Simulation summary

[PBEsol with the coupling to phonons] TiOF (space group P4/mmm): Sommerfeld constant γ = 4.27 mJ/(mol K²)
[r2SCAN+rVV10] LiSr₂CuAs₂ (space group P6̄m2, #187): effective mass of electrons = 0.62 mₑ
[r2SCAN+rVV10] TlAu₃S₂ (space group P3̄m1, #164): electron DOS mass = 0.74 mₑ, electron effective mass in the lightest direction = 0.23 mₑ, effective electron mass m_n* in the direction of largest mass = 0.76 mₑ, energy separation to the next conduction band at the CBM = 2.08 eV, density of states effective mass of holes m_dh = 1.62 mₑ, minimum eigenvalue of the hole effective-mass tensor = 0.54 mₑ
[DFT (r2SCAN)] HgV2TeO8 (space group P-4): volumetric mass density = 4.21 g/cm^3, decomposition energy (negative if stable) = 62 meV per atom, E_coh = 4.64 eV atom⁻¹
[DFT (r2SCAN)] SrSbSeF (space group P4/nmm, #129): lowest plasma energy ħω_p over all polarisations = 0.07 eV, solar absorption efficiency of a flat surface = 46 %, Q_LSP (−ε′/ε″) at 633 nm = 0.00, reflectance (633 nm) = 54 %, luminous transmittance in daylight (10 nm film) = 82 %
[r2SCAN+rVV10] BiSI (space group Pnma): static relative permittivity = 23.4
[DFT (r2SCAN)] InHCl2 (space group Immm): volumetric mass density = 3.51 g/cm^3, E_coh = 2.69 eV atom⁻¹
[r2SCAN+rVV10] GaO (space group Cmc2₁, #36): theoretical E_P at the smallest direct gap = 4.57 eV